Simulation summary

Formula, Symmetry, Functional, E_g (HSE06+SOC) [eV], "E_inv (HSE06, negative for inverted bands) [eV]"
Fe₈OsBe₆Si₉, Cmmm, HSE06 with spin-orbit coupling, 0.39, 0.76